Relaxed structures from a DFT study of these cases:
- an O vacancy with added F near the interface of SiO2 on Si(001) (model 3)
- an O vacancy near the interface of SiO2 on Si(001) (model 3)

They can include metastable forms and reference structures, such as a clean host or a free molecule. Learned potentials proposed many of the starting structures, and made any amorphous part.

A periodic cell (FH6O68Si133, net moment 1 μB), relaxed in r2SCAN:
208
Lattice="10.8886 0 0 0 10.8886 0 0.5359 0.1607 30.0152" pbc="T T T"
O 2.813 8.194 0.148
O 8.322 2.706 0.241
Si 4.4 4.109 0.631
Si 1.659 7.102 0.603
Si 3.933 9.316 0.622
Si 1.286 1.292 0.716
Si 9.141 9.101 0.739
Si 7.25 1.565 0.769
Si 9.436 3.777 0.827
Si 7.451 7.38 0.762
Si 2.818 5.412 1.846
Si 5.577 8.211 1.94
Si 2.831 0.036 1.966
Si 8.323 5.521 1.962
Si 0.091 8.208 1.965
Si 5.676 2.773 2.053
Si 8.3 10.846 2.093
Si 0.043 2.622 2.176
Si 4.226 1.388 3.326
Si 1.487 4.09 3.322
Si 4.22 6.764 3.261
Si 1.455 9.57 3.343
Si 6.982 4.167 3.397
Si 9.712 6.792 3.374
Si 6.839 9.568 3.407
Si 9.628 1.268 3.517
Si 2.849 8.155 4.634
Si 2.853 2.739 4.691
Si 0.159 5.435 4.736
Si 5.555 5.469 4.722
Si 8.276 8.168 4.689
Si 5.529 0.042 4.764
Si 8.289 2.739 4.758
Si 0.142 10.847 4.815
Si 1.5 1.377 6.091
Si 6.91 1.395 6.111
Si 4.204 4.095 6.077
Si 9.677 4.077 6.099
Si 1.515 6.818 6.065
Si 6.926 6.825 6.082
Si 4.17 9.519 6.063
Si 9.627 9.496 6.11
Si 8.292 5.443 7.43
Si 2.855 5.459 7.446
Si 11.013 8.145 7.439
Si 5.553 8.186 7.437
Si 2.833 10.885 7.443
Si 0.134 2.716 7.465
Si 5.554 2.747 7.458
Si 8.279 10.898 7.451
Si 4.193 1.37 8.791
Si 9.644 1.361 8.828
Si 1.498 4.083 8.806
Si 6.933 4.096 8.812
Si 4.211 6.82 8.822
Si 9.66 6.785 8.798
Si 1.464 9.525 8.803
Si 6.903 9.549 8.809
Si 8.276 8.152 10.122
Si 2.863 2.73 10.169
Si 8.275 2.729 10.188
Si 11.015 5.421 10.161
Si 5.583 5.457 10.176
Si 2.831 8.183 10.176
Si 5.538 10.924 10.163
Si 11.005 10.876 10.179
Si 1.503 1.36 11.513
Si 4.236 4.088 11.541
Si 9.653 4.086 11.545
Si 1.492 6.77 11.519
Si 6.946 6.817 11.537
Si 9.609 9.495 11.496
Si 4.183 9.576 11.533
Si 6.869 1.394 11.55
Si 10.943 8.082 12.827
Si 5.572 8.214 12.842
Si 8.201 10.84 12.822
Si 11.03 2.703 12.856
Si 8.295 5.449 12.922
Si 2.9 5.451 12.898
Si 2.841 10.929 12.937
Si 5.557 2.773 12.989
Si 9.582 1.31 14.084
Si 1.42 9.44 14.104
Si 1.527 4.06 14.21
Si 4.282 6.869 14.237
Si 9.633 6.79 14.325
Si 6.873 9.533 14.282
Si 4.195 1.406 14.375
Si 6.956 4.151 14.364
Si 10.879 10.738 15.382
Si 2.806 8.195 15.497
Si 8.366 2.674 15.555
Si 11.068 5.393 15.581
Si 3.007 2.965 15.714
Si 5.76 5.722 15.718
Si 8.251 8.188 15.659
Si 5.568 10.92 15.708
O 1.068 0.861 16.097
Si 10.118 3.632 16.791
Si 4.113 4.634 16.844
Si 1.737 6.613 16.848
Si 3.987 9.629 16.898
Si 9.409 9.749 16.916
Si 7.268 1.156 16.964
Si 0.829 1.985 17.239
O 2.335 2.6 17.225
Si 6.915 7.119 17.28
O 2.943 5.646 17.379
O 8.356 10.902 17.429
H 3.076 10.545 17.64
F 4.694 3.971 18.167
H 9.76 4.02 18.168
O 1.066 7.271 18.174
O 6.806 1.98 18.293
O 9.986 9.035 18.278
Si 5.367 8.523 18.382
O 0.353 1.185 18.564
O 7.631 4.491 18.923
O 9.584 6.475 18.978
Si 10.633 7.715 18.972
Si 8.012 6.054 19.159
O 5.996 9.801 19.228
Si 7.13 3.04 19.497
O 4.748 7.511 19.53
Si 10.955 1.189 20.15
O 5.754 3.251 20.329
O 9.365 1.066 20.485
O 11.097 8.122 20.467
O 4.745 0.82 20.722
O 0.64 2.58 20.705
O 7.725 6.367 20.743
Si 5.668 10.389 20.709
O 0.76 10.751 20.787
O 3.228 2.914 21.032
Si 4.543 7.672 21.134
Si 4.724 2.37 21.201
O 1.588 4.943 21.411
Si 10.996 9.413 21.436
O 7.075 10.802 21.371
O 3.024 7.251 21.492
O 4.883 9.217 21.519
Si 8.628 0.184 21.641
Si 1.765 3.323 21.588
O 9.415 9.663 21.715
O 5.51 6.706 21.989
Si 7.004 6.135 22.181
Si 2.336 6.048 22.326
O 6.992 4.567 22.622
O 5.238 2.524 22.738
O 0.857 9.133 22.83
O 8.757 0.954 23.047
O 1.5 2.822 23.097
O 3.493 5.226 23.106
O 7.694 6.974 23.384
O 1.361 6.65 23.46
Si 6.219 3.5 23.584
H 1.966 3.23 23.834
Si 0.685 8.018 23.986
O 10.028 7.713 24.24
O 7.229 2.565 24.43
Si 8.103 1.204 24.495
Si 3.935 5.109 24.647
O 5.354 4.35 24.659
Si 8.588 7.213 24.71
O 7.194 10.802 24.917
O 2.761 4.202 25.314
O 4.058 6.567 25.322
O 1.342 8.546 25.346
O 9.33 1.428 25.523
O 8.717 5.807 25.523
O 7.986 8.373 25.678
O 5.46 8.815 25.712
H 2.808 10.559 25.819
Si 6.9 9.553 25.919
O 0.767 2.687 26.156
Si 4.562 7.651 26.417
Si 2.15 9.41 26.448
Si 10.167 2.228 26.642
Si 2.045 3.563 26.613
O 9.365 3.601 26.986
Si 8.975 5.179 26.994
O 3.277 8.396 27.066
O 3.125 2.607 27.337
O 5.299 4.142 27.419
O 6.937 10.176 27.422
O 5.421 6.822 27.525
O 1.642 4.778 27.59
O 1.124 9.957 27.577
O 5.381 1.436 27.733
O 10.191 6.023 27.687
O 7.615 5.344 27.844
O 10.366 1.183 27.873
Si 4.577 2.809 28.012
Si 6.03 5.433 28.101
Si 6.157 0.222 28.489
Si 0.584 5.524 28.554
Si 11.032 10.764 28.58
O 9.92 9.738 29.176
O 1.378 6.726 29.287
H 7.698 7.305 29.345
O 5.1 10.183 29.296
O 7.215 0.92 29.483
O 4.423 3.1 29.6
O 10.913 4.444 29.61
H 2.342 2.389 29.732
O 5.761 5.353 29.706
O 0.947 0.34 29.9

A periodic cell (FH6O68Si133, charge -1), relaxed in r2SCAN:
208
Lattice="10.8886 0 0 0 10.8886 0 0.5359 0.1607 30.0152" pbc="T T T"
O 2.819 8.209 0.132
O 8.327 2.719 0.227
Si 4.406 4.128 0.612
Si 1.665 7.117 0.592
Si 3.941 9.331 0.61
Si 1.292 1.315 0.698
Si 9.156 9.12 0.73
Si 7.255 1.577 0.757
Si 9.436 3.793 0.821
Si 7.462 7.4 0.76
Si 2.825 5.426 1.837
Si 5.583 8.229 1.936
Si 2.833 0.051 1.952
Si 5.681 2.79 2.039
Si 8.329 5.537 1.962
Si 0.101 8.223 1.961
Si 8.307 10.862 2.085
Si 0.046 2.635 2.166
Si 4.233 1.403 3.318
Si 1.495 4.102 3.316
Si 4.228 6.778 3.256
Si 1.465 9.584 3.341
Si 6.989 4.178 3.393
Si 9.723 6.807 3.373
Si 6.85 9.583 3.405
Si 9.635 1.283 3.514
Si 2.86 8.168 4.636
Si 2.864 2.754 4.69
Si 0.171 5.449 4.737
Si 5.564 5.484 4.72
Si 8.287 8.184 4.691
Si 5.539 0.06 4.762
Si 8.297 2.753 4.76
Si 0.152 10.863 4.814
Si 1.512 1.39 6.093
Si 6.92 1.409 6.117
Si 4.216 4.111 6.08
Si 9.688 4.09 6.103
Si 1.528 6.83 6.072
Si 6.937 6.837 6.084
Si 4.183 9.533 6.066
Si 9.639 9.511 6.115
Si 8.304 5.457 7.436
Si 0.137 8.16 7.448
Si 5.566 8.198 7.443
Si 2.845 10.899 7.448
Si 0.148 2.729 7.472
Si 5.566 2.767 7.464
Si 2.87 5.471 7.457
Si 8.293 10.913 7.461
Si 4.203 1.389 8.795
Si 9.66 1.375 8.842
Si 1.512 4.093 8.819
Si 6.948 4.113 8.823
Si 4.228 6.833 8.836
Si 9.674 6.797 8.808
Si 1.48 9.539 8.815
Si 6.915 9.562 8.819
Si 8.288 8.162 10.136
Si 5.548 0.056 10.165
Si 2.874 2.739 10.189
Si 8.296 2.749 10.203
Si 11.03 5.432 10.173
Si 5.599 5.47 10.196
Si 2.849 8.2 10.192
Si 11.023 10.89 10.197
Si 1.517 1.369 11.548
Si 1.513 6.776 11.53
Si 9.624 9.505 11.51
Si 4.197 9.606 11.545
Si 6.881 1.413 11.555
Si 4.249 4.099 11.561
Si 9.678 4.099 11.571
Si 6.963 6.833 11.563
Si 10.961 8.085 12.838
Si 8.213 10.858 12.825
Si 11.064 2.73 12.899
Si 2.912 5.46 12.921
Si 5.573 8.236 12.852
Si 5.569 2.778 13.008
Si 8.313 5.456 12.952
Si 2.864 10.946 12.981
Si 9.59 1.324 14.097
Si 1.436 9.432 14.13
Si 4.307 6.874 14.242
Si 1.599 4.048 14.274
Si 6.886 9.555 14.288
Si 4.197 1.456 14.428
Si 6.948 4.172 14.38
Si 9.668 6.793 14.352
Si 10.879 10.736 15.39
Si 2.818 8.164 15.521
Si 8.359 2.689 15.563
Si 11.115 5.387 15.611
Si 8.26 8.201 15.65
Si 5.68 5.666 15.726
Si 5.578 10.943 15.722
Si 3.141 3.074 15.832
O 1.069 0.855 16.099
Si 10.113 3.635 16.798
Si 1.815 6.551 16.911
Si 3.99 9.634 16.887
Si 9.405 9.756 16.922
Si 7.274 1.179 16.997
Si 0.832 1.989 17.228
O 2.316 2.62 17.245
Si 4.301 4.541 17.204
Si 6.893 7.104 17.207
O 8.363 10.919 17.445
O 3.006 5.625 17.498
H 3.084 10.543 17.645
H 9.723 4.017 18.171
O 1.067 7.25 18.183
Si 5.378 8.506 18.34
O 9.991 9.031 18.28
O 6.853 1.993 18.36
O 0.39 1.179 18.567
O 7.573 4.523 18.953
O 9.555 6.473 18.966
Si 10.627 7.696 18.958
Si 7.966 6.101 19.117
O 6.029 9.767 19.207
Si 6.846 3.178 19.449
O 4.747 7.501 19.497
Si 10.907 1.117 20.126
O 5.372 3.387 20.077
O 9.325 0.858 20.37
O 11.084 8.084 20.465
O 4.809 0.859 20.606
F 7.68 2.697 20.714
O 7.665 6.453 20.7
Si 5.65 10.376 20.662
O 0.455 2.526 20.778
O 0.756 10.713 20.795
Si 4.602 2.387 21.094
O 3.041 2.723 21.094
Si 4.484 7.697 21.082
O 1.548 4.887 21.386
O 2.981 7.204 21.424
O 4.738 9.266 21.434
Si 10.994 9.37 21.436
O 7.041 10.665 21.42
Si 1.612 3.264 21.618
Si 8.601 10.978 21.602
O 9.417 9.587 21.764
O 5.477 6.817 22.004
Si 6.967 6.221 22.144
Si 2.314 6.003 22.273
O 5.237 2.58 22.579
O 6.929 4.653 22.565
O 0.883 9.091 22.821
O 8.773 0.922 22.975
O 3.49 5.199 23.052
O 1.329 2.87 23.159
O 1.365 6.602 23.436
O 7.687 7.017 23.362
Si 6.201 3.52 23.473
H 1.838 3.291 23.858
Si 0.699 7.973 23.966
O 10.043 7.673 24.229
O 7.226 2.573 24.289
Si 8.111 1.224 24.405
O 5.324 4.291 24.606
Si 3.936 5.103 24.593
Si 8.585 7.228 24.686
O 7.203 10.836 24.887
O 2.742 4.247 25.295
O 4.107 6.565 25.26
O 1.352 8.49 25.335
O 9.33 1.484 25.44
O 8.68 5.825 25.514
O 8.012 8.41 25.65
O 5.483 8.829 25.673
H 2.796 10.532 25.767
Si 6.916 9.583 25.884
O 0.775 2.709 26.146
Si 4.592 7.651 26.364
Si 2.155 9.383 26.415
Si 10.164 2.241 26.59
Si 2.053 3.586 26.597
O 9.365 3.611 26.958
Si 8.979 5.191 26.974
O 3.303 8.384 27.024
O 3.146 2.629 27.299
O 5.329 4.152 27.392
O 6.942 10.195 27.392
O 5.451 6.828 27.476
O 1.135 9.941 27.547
O 1.659 4.784 27.598
O 10.21 6.03 27.647
O 5.389 1.447 27.718
O 10.352 1.16 27.794
O 7.638 5.353 27.856
Si 4.593 2.826 27.987
Si 6.048 5.447 28.081
Si 6.168 0.233 28.471
Si 0.589 5.539 28.542
Si 11.042 10.771 28.536
O 9.94 9.753 29.165
O 1.376 6.745 29.276
H 7.707 7.324 29.342
O 5.114 10.192 29.28
O 7.226 0.931 29.466
O 4.435 3.123 29.572
O 10.901 4.468 29.597
H 2.366 2.436 29.746
O 5.754 5.379 29.681
O 0.969 0.39 29.831

A periodic cell (FH6O68Si133, charge -1), relaxed in r2SCAN:
208
Lattice="10.8886 0 0 0 10.8886 0 0.5359 0.1607 30.0152" pbc="T T T"
O 2.824 8.191 0.143
O 8.332 2.704 0.241
Si 4.41 4.11 0.625
Si 1.667 7.1 0.598
Si 3.945 9.314 0.62
Si 1.298 1.29 0.712
Si 9.156 9.104 0.747
Si 7.258 1.561 0.763
Si 9.444 3.777 0.828
Si 7.469 7.38 0.772
Si 2.832 5.412 1.847
Si 5.591 8.212 1.944
Si 2.843 0.034 1.966
Si 5.689 2.775 2.05
Si 8.34 5.52 1.973
Si 0.108 8.209 1.97
Si 8.312 10.849 2.096
Si 0.057 2.621 2.174
Si 4.243 1.388 3.329
Si 1.505 4.088 3.326
Si 4.237 6.763 3.266
Si 6.998 4.163 3.402
Si 9.733 6.793 3.383
Si 1.473 9.568 3.352
Si 6.857 9.568 3.414
Si 9.645 1.27 3.521
Si 2.872 8.156 4.645
Si 2.876 2.742 4.7
Si 0.184 5.437 4.745
Si 5.576 5.471 4.73
Si 8.298 8.172 4.7
Si 5.551 0.047 4.771
Si 8.311 2.741 4.767
Si 0.162 10.851 4.822
Si 1.523 1.379 6.102
Si 6.936 1.396 6.122
Si 4.231 4.097 6.091
Si 9.702 4.079 6.11
Si 1.543 6.817 6.08
Si 6.949 6.827 6.093
Si 4.196 9.522 6.073
Si 9.65 9.5 6.124
Si 8.322 5.448 7.441
Si 0.163 2.722 7.48
Si 5.588 2.752 7.473
Si 2.886 5.461 7.467
Si 0.153 8.15 7.452
Si 5.581 8.192 7.452
Si 2.861 10.889 7.454
Si 8.307 10.906 7.47
Si 4.224 1.374 8.802
Si 1.53 4.083 8.83
Si 6.973 4.101 8.83
Si 4.246 6.826 8.843
Si 9.692 6.788 8.812
Si 1.498 9.528 8.818
Si 6.932 9.555 8.829
Si 9.676 1.368 8.85
Si 8.314 8.159 10.139
Si 2.901 2.728 10.193
Si 8.321 2.746 10.22
Si 11.051 5.43 10.181
Si 5.628 5.464 10.195
Si 2.862 8.188 10.199
Si 5.564 10.932 10.182
Si 11.044 10.883 10.196
Si 1.546 1.352 11.545
Si 1.524 6.775 11.549
Si 9.655 9.5 11.512
Si 6.898 1.411 11.561
Si 4.275 4.099 11.556
Si 9.713 4.1 11.589
Si 6.996 6.821 11.56
Si 4.209 9.584 11.559
Si 5.602 8.212 12.848
Si 8.244 10.856 12.813
Si 11.113 2.721 12.899
Si 2.94 5.456 12.92
Si 10.982 8.091 12.866
Si 5.595 2.793 13.008
Si 8.361 5.476 12.967
Si 2.865 10.919 12.993
Si 9.629 1.325 14.073
Si 1.449 9.413 14.193
Si 1.632 4.054 14.285
Si 4.32 6.868 14.253
Si 6.919 9.537 14.254
Si 4.226 1.429 14.395
Si 7.003 4.178 14.377
Si 9.7 6.816 14.402
Si 10.874 10.753 15.416
Si 8.423 2.694 15.534
Si 0.289 5.402 15.639
Si 2.865 8.15 15.579
Si 5.636 10.941 15.649
Si 5.76 5.714 15.726
Si 8.257 8.233 15.687
Si 3.137 2.986 15.842
O 1.075 0.884 16.099
Si 10.144 3.662 16.798
Si 7.223 1.272 16.947
Si 4.04 9.705 16.854
Si 1.907 6.502 16.983
Si 9.356 9.837 16.956
Si 4.379 4.49 17.09
Si 0.83 2.007 17.241
O 2.35 2.583 17.284
Si 6.879 7.167 17.275
O 8.309 0.116 17.493
O 3.107 5.533 17.539
H 3.106 10.647 17.53
O 6.527 2.244 18.018
H 9.767 4.02 18.175
O 1.102 7.203 18.223
O 10.007 9.03 18.238
Si 5.355 8.619 18.387
O 11.184 1.212 18.551
Si 6.038 3.754 18.748
O 7.593 4.44 18.752
O 9.55 6.449 18.872
Si 10.613 7.675 18.924
Si 7.969 5.997 19.074
O 6.023 9.841 19.287
F 5.437 5.271 19.361
O 4.57 7.704 19.495
Si 10.855 1.226 20.127
O 5.678 3.033 20.178
O 11.013 8.102 20.438
O 9.262 1.142 20.467
O 0.551 2.605 20.707
O 7.777 6.296 20.687
O 4.565 0.731 20.772
Si 5.616 10.401 20.761
O 0.637 10.768 20.753
O 3.145 2.902 20.98
Si 4.636 2.314 21.127
Si 4.515 7.689 21.11
O 1.548 4.96 21.396
Si 10.877 9.414 21.371
O 6.976 10.934 21.443
O 3.002 7.273 21.511
Si 8.554 0.227 21.611
Si 1.704 3.334 21.56
O 4.925 9.188 21.597
O 9.288 9.671 21.603
O 5.504 6.675 21.882
Si 6.988 6.085 22.083
Si 2.301 6.062 22.309
O 6.949 4.523 22.544
O 5.167 2.521 22.658
O 0.727 9.149 22.78
O 8.8 0.908 23.056
O 1.455 2.846 23.082
O 3.45 5.229 23.093
O 7.66 6.904 23.331
O 1.32 6.672 23.439
Si 6.171 3.466 23.497
H 1.955 3.247 23.799
Si 0.618 8.036 23.938
O 9.972 7.705 24.225
O 7.181 2.524 24.345
Si 8.086 1.192 24.465
O 5.331 4.311 24.606
Si 3.926 5.092 24.616
Si 8.532 7.176 24.658
O 7.183 10.788 24.907
O 2.753 4.198 25.309
O 4.074 6.545 25.302
O 1.288 8.591 25.288
O 9.284 1.454 25.525
O 8.699 5.788 25.504
O 7.91 8.326 25.634
O 5.408 8.837 25.726
H 2.806 10.551 25.812
Si 6.869 9.541 25.899
O 0.751 2.687 26.163
Si 4.529 7.642 26.401
Si 2.114 9.404 26.409
Si 10.144 2.234 26.638
Si 2.036 3.561 26.606
O 9.353 3.61 27
Si 8.964 5.188 26.981
O 3.213 8.357 27.026
O 3.121 2.61 27.336
O 5.299 4.144 27.407
O 6.935 10.166 27.407
O 5.387 6.828 27.524
O 1.636 4.778 27.584
O 1.1 9.956 27.55
O 5.383 1.435 27.73
O 10.186 6.029 27.677
O 7.604 5.371 27.832
O 10.345 1.181 27.864
Si 4.578 2.81 28.002
Si 6.018 5.444 28.088
Si 6.165 0.217 28.477
Si 0.578 5.528 28.545
Si 11.028 10.768 28.566
O 9.927 9.741 29.184
O 1.377 6.725 29.286
O 5.109 10.18 29.292
H 7.719 7.3 29.354
O 7.224 0.916 29.474
O 4.434 3.103 29.592
O 10.91 4.45 29.605
H 2.365 2.396 29.743
O 5.76 5.357 29.695
O 0.966 0.351 29.87

A periodic cell (FH6O68Si133, net moment 1 μB), relaxed in r2SCAN:
208
Lattice="10.8886 0 0 0 10.8886 0 0.5359 0.1607 30.0152" pbc="T T T"
O 8.333 2.719 0.246
O 2.83 8.203 0.152
Si 4.391 4.104 0.62
Si 1.68 7.112 0.615
Si 3.946 9.326 0.633
Si 1.298 1.277 0.69
Si 9.162 9.095 0.739
Si 7.261 1.576 0.771
Si 7.465 7.386 0.767
Si 9.445 3.78 0.853
Si 2.828 5.413 1.848
Si 5.591 8.218 1.942
Si 2.839 0.045 1.969
Si 5.676 2.777 2.044
Si 8.33 5.528 1.972
Si 0.106 8.213 1.974
Si 8.316 10.85 2.08
Si 0.059 2.606 2.169
Si 4.236 1.396 3.327
Si 1.496 4.089 3.315
Si 4.231 6.77 3.256
Si 1.464 9.58 3.348
Si 6.982 4.174 3.391
Si 9.725 6.8 3.378
Si 6.856 9.579 3.401
Si 9.638 1.268 3.514
Si 2.863 8.163 4.63
Si 8.299 2.748 4.746
Si 2.868 2.752 4.691
Si 0.174 5.44 4.731
Si 5.565 5.481 4.718
Si 8.292 8.184 4.685
Si 5.546 0.054 4.758
Si 0.152 10.857 4.817
Si 1.51 1.392 6.084
Si 6.925 1.409 6.105
Si 4.219 4.11 6.077
Si 9.686 4.088 6.087
Si 1.53 6.826 6.061
Si 6.937 6.842 6.068
Si 4.186 9.531 6.052
Si 9.638 9.51 6.112
Si 2.873 5.475 7.448
Si 8.303 5.463 7.408
Si 0.141 8.159 7.432
Si 5.571 8.202 7.426
Si 2.848 10.9 7.425
Si 0.146 2.735 7.456
Si 5.576 2.765 7.453
Si 8.294 10.919 7.451
Si 4.204 1.387 8.77
Si 9.661 1.386 8.825
Si 1.51 4.098 8.801
Si 6.957 4.125 8.8
Si 4.234 6.843 8.817
Si 9.667 6.799 8.778
Si 1.483 9.545 8.789
Si 6.915 9.568 8.8
Si 5.542 0.057 10.144
Si 11.024 5.446 10.141
Si 8.296 8.173 10.106
Si 2.876 2.737 10.158
Si 8.306 2.774 10.182
Si 5.607 5.478 10.17
Si 2.854 8.212 10.165
Si 11.031 10.902 10.167
Si 1.529 1.368 11.523
Si 6.87 1.441 11.5
Si 4.242 4.107 11.517
Si 1.498 6.801 11.485
Si 6.97 6.846 11.527
Si 9.636 9.52 11.47
Si 4.188 9.614 11.534
Si 9.701 4.115 11.558
Si 8.219 10.896 12.738
Si 10.992 8.131 12.813
Si 5.577 8.242 12.818
Si 11.097 2.733 12.878
Si 2.884 5.468 12.851
Si 8.344 5.499 12.915
Si 5.551 2.784 12.961
Si 2.849 10.946 12.982
Si 9.607 1.322 14.029
Si 4.233 6.893 14.164
Si 1.433 9.448 14.182
Si 6.896 9.61 14.188
Si 1.617 4.074 14.262
Si 6.969 4.17 14.278
Si 9.715 6.842 14.311
Si 4.202 1.447 14.411
Si 10.869 10.796 15.409
Si 8.381 2.7 15.456
Si 8.319 8.327 15.527
Si 11.143 5.421 15.594
Si 5.703 5.719 15.556
Si 2.828 8.16 15.564
Si 5.6 10.937 15.669
Si 3.102 3.013 15.865
O 1.038 0.975 16.077
Si 10.066 3.696 16.733
Si 7.226 1.28 16.906
Si 6.879 7.2 16.895
Si 4.073 9.61 16.894
Si 9.356 9.865 16.938
Si 4.35 4.607 17.035
Si 1.841 6.525 16.963
Si 0.774 2.06 17.253
O 2.293 2.654 17.307
O 8.306 0.149 17.473
O 3.09 5.608 17.548
H 3.164 10.524 17.653
H 9.517 4.09 18.039
O 6.619 2.292 18.067
O 0.98 7.155 18.203
O 9.943 9.026 18.229
Si 5.495 8.467 18.333
O 11.134 1.226 18.537
Si 6.003 3.716 18.631
O 7.222 4.809 18.9
O 9.379 6.516 18.941
Si 10.526 7.68 18.936
O 6.133 9.734 19.192
O 4.886 7.437 19.468
Si 8.431 5.484 19.765
Si 10.829 1.188 20.122
O 5.362 3.399 20.083
F 9.316 4.306 20.327
O 10.98 8.079 20.439
O 4.769 0.833 20.472
O 9.237 1.081 20.459
Si 5.663 10.384 20.612
O 0.545 2.538 20.726
O 0.627 10.722 20.714
O 7.897 6.301 21.046
Si 4.638 2.338 21.067
Si 4.571 7.655 21.051
O 3.089 2.706 21.178
O 1.604 4.896 21.343
O 3.053 7.184 21.355
O 4.798 9.234 21.377
Si 10.881 9.388 21.385
O 6.982 10.813 21.42
Si 8.546 0.182 21.629
Si 1.647 3.279 21.625
O 9.303 9.642 21.663
O 5.539 6.766 21.982
Si 2.348 6.023 22.234
Si 6.973 6.143 22.361
O 5.354 2.44 22.517
O 6.896 4.575 22.752
O 0.755 9.127 22.779
O 8.752 0.924 23.042
O 1.274 2.916 23.15
O 3.495 5.221 23.054
O 1.371 6.662 23.346
Si 6.149 3.385 23.561
O 7.548 6.99 23.606
H 1.708 3.367 23.882
Si 0.652 7.989 23.919
O 10.007 7.624 24.201
O 7.158 2.47 24.423
Si 8.106 1.162 24.494
O 5.156 4.074 24.638
Si 3.882 5.053 24.605
Si 8.598 7.188 24.815
O 7.254 10.732 24.935
O 2.612 4.301 25.284
O 4.18 6.49 25.273
O 1.323 8.511 25.278
O 9.328 1.449 25.512
O 8.748 5.765 25.584
O 5.532 8.763 25.71
O 8.088 8.36 25.821
H 2.809 10.505 25.762
Si 6.955 9.516 25.968
O 0.761 2.686 26.187
Si 4.609 7.6 26.378
Si 2.151 9.352 26.386
Si 2.034 3.58 26.611
Si 10.165 2.206 26.659
O 3.286 8.326 26.972
O 9.367 3.566 27.058
Si 9.004 5.149 27.057
O 3.181 2.639 27.239
O 5.37 4.141 27.409
O 5.445 6.81 27.529
O 1.142 9.898 27.535
O 6.944 10.171 27.452
O 5.393 1.437 27.726
O 1.678 4.75 27.655
O 10.229 6.003 27.715
O 10.376 1.123 27.852
O 7.654 5.352 27.913
Si 4.604 2.823 27.977
Si 6.062 5.434 28.122
Si 6.162 0.232 28.499
Si 0.617 5.52 28.593
Si 11.066 10.713 28.552
O 9.957 9.698 29.17
O 1.403 6.74 29.298
H 7.709 7.32 29.349
O 5.099 10.204 29.308
O 7.223 0.938 29.485
O 4.406 3.122 29.562
H 2.346 2.381 29.707
O 10.941 4.457 29.658
O 5.76 5.359 29.718
O 1 0.305 29.856
